r2SCAN+rVV10 with HSE06 band edges predicts that K on Cd's site in KCdSb (P4/nmm) (in the growth that favours it most) has a formation energy with the Fermi level at midgap of 0.86 eV. DFT-r2SCAN predicts that a (111̄)-oriented surface of KGdW₂O₈ (potassium gadolinium tungstate) (C2/c, no. 15) (terminated by O over K) has a local magnetic moment of the topmost Gd atoms of 6.84 μ_B. r2SCAN+rVV10 with HSE06 band edges predicts that a fluorine-on-oxygen antisite (FO) in L-antimony(III) oxyfluoride (Pnma, no. 62) has a N_unpaired (q = +1) of 0.00, a N_unpaired (q = 0) of 1 and a N_unpaired (q = -1) of 0.00. DFT-r2SCAN predicts that a (110)-oriented surface of barium iridium phosphide BaIrP (P2₁3, no. 198) (terminated by Ba over BaIrP) has a WF of 1.80 eV. DFT-r2SCAN predicts that the (131) surface of TaV4B6 (Cmmm) (ending in B over VB2) has a WF of 4.65 eV. DFT-HSE06 predicts that the (010) surface of Ti3TaO8 (P2) (ending in 2 O over Ti, from the bulk band edges) has an IP of 5.00 eV. r2SCAN+rVV10 gives C₂H₁₆N₄O₁₈P₂U₂(011̄) surface (P1̄, no. 2) (terminated by O over OHN) a calculated energy gap at the surface of 2.89 eV. DFT-HSE06 predicts that fluorine at the oxygen position (FO) in BaTiO₃ (barium titanate) (Amm2, no. 38) (site 4e at 0.5 0.24 0.27) (remark: further charges may be stable; By its imaginary polar vibration the perfect crystal would distort at 0 K, and these numbers are for the undistorted form) has an ε(0/+1) − Ev of 3.29 eV and an Ec − ε(0/+1) of 0.63 eV.